Task: estimate the r²SCAN result for a neutral Al vacancy (next to 1 Ag, 2 Al, 3 Cu and 6 Ti) in Ti4AgCu3Al4 [Amm2] (36-atom cell).
Answer: average outward movement of the atoms coordinating the defect site -0.038 Å and maximum change in position of a host atom 0.133 Å

Task: estimate the r²SCAN result for a neutral Cu antisite on the Zn site (CuZn) (site 3 of 4) in tetragonal Ru2CuZn9 [P4/mmm, tetragonal] (48-atom cell).
Answer: average outward movement of the atoms coordinating the defect site -0.019 Å and maximum change in position of a host atom 0.067 Å

Q: What does r²SCAN give for a neutral Rh vacancy (site 1 of 4) in MnFe2Rh9 [P4/mmm] (48-atom cell) (remark: not the ground state)?
A: The average outward movement of the atoms coordinating the defect site is -0.028 Å and the maximum change in position of a host atom is 0.058 Å.

Task: estimate the r²SCAN result for a neutral Mg-on-Au antisite in MgScAu2 [Fm-3m] (64-atom cell).
Answer: average outward movement of the atoms coordinating the defect site 0.088 Å and maximum change in position of a host atom 0.167 Å